compound; symmetry; system; method; remark; result
YHfAl6; No. 187; -; PET-OMat-S (machine-learned potential); -; formation enthalpy -0.36 eV atom⁻¹
FrGe2F5; No. 139; -; hybrid DFT (HSE06); -; formation enthalpy -2.11 eV atom⁻¹
MgZn2SeTeS; Cm; -; DFT (PBEsol); -; lowest zone-centre optic mode frequency (negative when imaginary) 39.32 cm⁻¹
PdAu2AgIn; No. 156; -; r²SCAN+rVV10; -; formation enthalpy -0.14 eV atom⁻¹
Ga5PSb4; No. 160; -; hybrid DFT (HSE06); -; N(E) within ~0.2 eV of EF 0.022 states/eV per atom
TiIrRhGa; F-43m; -; DFT (r2SCAN); -; mean atomic volume 14.2 Å³/atom
IrRh5Co4; No. 65; -; DFT (PBEsol); not the ground state; "ΔH_mix relative to Rh3Co2 (I4/mmm) and Ir3Co2 (I4/mmm) -2.357 meV atom⁻¹; VRH Poisson's ratio 0.252; polycrystalline P-wave velocity 6.065 km s⁻¹; transverse acoustic velocity vT in polycrystalline form 3.493 km s⁻¹; elastic Debye temperature θD 499.8 K"
CrB-type TaB; -; biaxially strained by -0.8% in the (001) plane; HSEsol; -; lowest zone-centre optic mode frequency (negative when imaginary) 174.2 cm⁻¹